Relaxed structures from a DFT study of a free-standing (110) film of 10 cation layers cut from zinc blende (F-43m) AlN; indexed on a 4.4 × 4.4 × 4.4 Å cell, 2×2 cell, with 3 H2O taken up on each face per 54 Å² cell

They can include metastable forms, forms that only their symmetry keeps from distorting, and reference structures, such as a clean host or a free molecule. Many lattices were held, and may come from another functional. Learned potentials proposed many of the starting structures, and made any amorphous part.

A film (40 Al, 12 H, 40 N and 6 O atoms), relaxed in r2SCAN+rVV10:
98
Lattice="6.1694 0 0 0 8.7248 0 0 0 32.7" pbc="T T F"
H 0.231 4.999 7.02
H 3.853 5.012 7.059
H 2.288 5.483 7.308
N 3.154 5.218 7.755
H 5.465 6.083 7.803
N 0.077 5.445 7.917
O 4.64 0.862 8.508
H 1.508 7.214 8.535
H 1.547 2.762 8.594
N 1.552 7.89 9.312
Al 3.341 0.013 9.38
Al 5.94 0.031 9.394
Al 3.112 4.387 9.351
Al 6.164 4.405 9.407
N 1.539 3.294 9.47
O 4.64 3.473 9.638
O 4.651 7.515 9.724
N 3.101 1.086 10.936
N 6.163 1.092 10.945
Al 4.631 2.18 10.895
N 3.042 5.459 10.926
Al 1.544 6.605 10.896
Al 1.547 2.126 10.963
N 0.04 5.467 10.963
Al 4.624 6.446 11.077
Al 3.095 0.002 12.492
Al 6.16 0 12.49
N 1.543 3.247 12.485
N 4.626 3.272 12.475
Al 0.014 4.348 12.493
Al 3.068 4.349 12.476
N 1.544 7.65 12.466
N 4.625 7.62 12.545
N 3.087 1.089 14.038
N 6.165 1.089 14.029
Al 1.542 2.172 14.037
Al 4.626 2.186 14.022
N 0.004 5.445 14.035
N 3.079 5.444 14.024
Al 1.543 6.544 14.015
Al 4.625 6.531 14.068
N 1.542 3.265 15.577
N 4.626 3.27 15.573
Al 0.002 4.357 15.581
Al 3.081 4.356 15.571
N 1.542 7.629 15.566
N 4.625 7.628 15.595
Al 3.085 8.723 15.583
Al 6.167 8.719 15.566
N 3.083 1.087 17.131
N 6.168 1.086 17.1
Al 1.54 2.177 17.12
Al 4.627 2.179 17.115
N 3.082 5.445 17.116
N 0 5.45 17.123
Al 1.543 6.539 17.115
Al 4.623 6.535 17.128
Al 6.168 8.712 18.627
Al 3.083 0 18.682
N 1.538 3.27 18.662
N 4.629 3.27 18.658
Al 0 4.367 18.673
Al 3.083 4.353 18.657
N 1.546 7.625 18.666
N 4.621 7.626 18.668
N 0 1.077 20.15
N 3.082 1.107 20.231
Al 1.531 2.184 20.206
Al 4.635 2.182 20.201
N 3.083 5.428 20.209
N 0 5.453 20.221
Al 1.557 6.531 20.217
Al 4.611 6.529 20.207
Al 0.002 8.628 21.618
N 4.633 3.273 21.748
Al 3.079 4.308 21.731
N 4.586 7.649 21.736
Al 3.083 0.062 21.801
N 1.525 3.268 21.761
Al 6.165 4.361 21.802
N 1.584 7.641 21.767
O 6.145 0.973 22.971
O 6.157 5.655 23.058
N 3.088 5.475 23.225
Al 1.285 2.194 23.316
Al 4.855 2.213 23.3
Al 1.516 6.569 23.344
Al 4.632 6.587 23.292
N 3.074 1.348 23.385
H 3.079 4.943 24.101
H 3.118 0.671 24.162
O 6.154 3.044 24.187
N 4.55 7.625 24.782
N 1.475 7.401 24.939
H 5.33 8.265 24.896
H 2.341 7.663 25.387
H 0.773 7.199 25.633
H 4.398 7.18 25.68

A film (40 Al, 12 H, 40 N and 6 O atoms), relaxed in r2SCAN+rVV10:
98
Lattice="6.1694 0 0 0 8.7248 0 0 0 32.5" pbc="T T F"
H 0.226 0.64 7.017
H 3.85 0.659 7.068
H 2.283 1.126 7.311
N 3.148 0.865 7.761
H 5.461 1.726 7.799
N 0.071 1.085 7.915
H 1.503 2.858 8.536
O 4.636 5.229 8.508
H 1.542 7.13 8.597
N 1.547 3.534 9.314
Al 3.105 0.032 9.355
Al 6.157 0.049 9.406
Al 3.336 4.381 9.382
Al 5.935 4.399 9.398
N 1.532 7.663 9.473
O 4.633 7.842 9.64
O 4.645 3.159 9.728
N 3.037 1.103 10.932
Al 1.539 2.249 10.898
N 3.096 5.455 10.937
N 6.157 5.46 10.95
Al 4.625 6.548 10.897
N 0.035 1.11 10.962
Al 1.542 6.495 10.966
Al 4.62 2.09 11.08
N 1.54 3.294 12.467
N 4.621 3.264 12.549
Al 3.091 4.371 12.492
Al 6.156 4.369 12.497
N 1.539 7.615 12.488
N 4.622 7.64 12.478
Al 0.01 8.715 12.491
Al 3.064 8.717 12.482
N 0.001 1.088 14.03
N 3.077 1.087 14.032
Al 1.539 2.188 14.016
N 3.084 5.456 14.036
N 6.162 5.457 14.039
Al 1.54 6.539 14.04
Al 4.622 6.554 14.026
Al 4.623 2.175 14.071
Al 3.079 0 15.583
N 1.54 3.273 15.567
N 4.624 3.272 15.599
Al 3.083 4.364 15.579
Al 6.165 4.365 15.582
N 1.54 7.632 15.58
N 4.623 7.636 15.578
Al 6.169 8.723 15.57
N 3.081 1.09 17.132
N 6.168 1.091 17.103
Al 1.539 2.184 17.116
Al 4.626 2.181 17.135
N 3.082 5.451 17.123
N 6.167 5.455 17.126
Al 1.542 6.542 17.123
Al 4.623 6.543 17.122
Al 6.168 8.719 18.63
Al 3.082 0.004 18.684
N 1.538 3.275 18.661
N 4.626 3.275 18.673
Al 3.083 4.359 18.664
Al 6.167 4.37 18.675
N 1.544 7.63 18.667
N 4.622 7.63 18.67
N 6.166 1.086 20.149
N 3.084 1.108 20.233
Al 1.534 2.187 20.207
Al 4.633 2.189 20.217
N 3.083 5.435 20.218
N 6.167 5.453 20.225
Al 1.552 6.533 20.21
Al 4.612 6.534 20.214
Al 6.166 8.649 21.622
Al 3.087 4.315 21.741
N 1.57 7.651 21.74
Al 3.08 0.061 21.8
N 1.541 3.27 21.761
N 4.637 3.272 21.773
Al 0.006 4.353 21.799
N 4.587 7.649 21.758
O 0.017 1.01 22.963
O 0.008 5.646 23.066
N 3.078 5.491 23.239
Al 1.34 2.205 23.332
Al 4.859 2.197 23.344
Al 1.526 6.604 23.311
Al 4.647 6.573 23.307
N 3.1 1.312 23.377
H 3.083 4.963 24.118
H 3.1 0.646 24.162
N 0.019 2.983 24.362
O 4.661 7.385 24.824
H 0.02 3.837 24.898
N 1.547 7.514 24.865
H 1.048 8.376 25.038
H 5.494 7.367 25.309
H 2.346 7.455 25.483

A film (40 Al, 12 H, 40 N and 6 O atoms), relaxed in r2SCAN+rVV10:
98
Lattice="6.1694 0 0 0 8.7248 0 0 0 32.3" pbc="T T F"
H 5.363 0.912 7.017
H 2.215 0.825 7.191
H 0.491 1.833 7.462
N 6.162 0.972 7.635
H 1.521 6.021 7.604
O 3.048 0.842 7.676
N 1.522 5.167 8.141
H 4.608 2.831 8.339
H 4.625 7.146 8.386
N 4.609 3.496 9.125
Al 3.061 0.032 9.194
Al 0.013 0.063 9.189
Al 0.2 4.389 9.17
Al 2.85 4.381 9.159
N 4.63 7.674 9.264
O 1.531 7.83 9.435
O 1.524 3.195 9.54
N 3.122 1.107 10.744
Al 4.629 2.244 10.702
N 3.072 5.456 10.731
N 6.167 5.455 10.741
Al 1.534 6.537 10.702
N 6.138 1.11 10.76
Al 4.622 6.499 10.762
Al 1.543 2.108 10.881
N 4.626 3.291 12.269
Al 0.006 4.37 12.294
Al 3.077 4.373 12.289
N 1.542 7.636 12.277
N 4.626 7.618 12.286
Al 3.097 8.717 12.29
Al 6.157 8.716 12.289
N 1.544 3.27 12.354
N 3.088 1.088 13.836
N 6.166 1.089 13.83
Al 4.627 2.188 13.818
N 0.003 5.458 13.838
N 3.084 5.457 13.835
Al 4.627 6.541 13.839
Al 1.544 6.552 13.827
Al 1.542 2.177 13.873
Al 3.088 0.001 15.385
N 1.544 3.274 15.4
N 4.628 3.274 15.369
Al 0.002 4.366 15.382
Al 3.085 4.365 15.378
N 1.544 7.636 15.377
N 4.627 7.633 15.381
Al 6.169 8.723 15.369
N 0.001 1.091 16.903
N 3.087 1.091 16.934
Al 1.543 2.182 16.934
Al 4.63 2.185 16.918
N 0.001 5.456 16.926
N 3.086 5.452 16.923
Al 1.546 6.544 16.92
Al 4.627 6.543 16.925
Al 0.002 8.719 18.431
Al 3.088 0.005 18.485
N 1.542 3.275 18.473
N 4.631 3.275 18.463
Al 0.002 4.37 18.476
Al 3.087 4.359 18.464
N 1.548 7.631 18.465
N 4.626 7.63 18.472
N 0.001 1.087 19.95
N 3.088 1.108 20.034
Al 1.538 2.187 20.014
Al 4.637 2.19 20.012
N 3.088 5.436 20.018
N 0.002 5.453 20.025
Al 1.556 6.534 20.009
Al 4.617 6.534 20.016
Al 0 8.65 21.423
Al 3.091 4.315 21.541
N 1.575 7.652 21.54
Al 3.084 0.061 21.601
N 1.546 3.271 21.565
N 4.642 3.273 21.57
Al 0.01 4.353 21.6
N 4.591 7.65 21.56
O 0.021 1.012 22.763
O 0.012 5.646 22.867
N 3.083 5.491 23.038
Al 1.343 2.206 23.135
Al 4.863 2.198 23.144
Al 1.53 6.605 23.111
Al 4.652 6.572 23.109
N 3.104 1.313 23.179
H 3.087 4.963 23.917
H 3.105 0.647 23.964
N 0.021 2.984 24.164
O 4.666 7.38 24.628
H 0.021 3.838 24.7
N 1.552 7.514 24.664
H 1.051 8.375 24.839
H 5.499 7.363 25.112
H 2.351 7.454 25.283
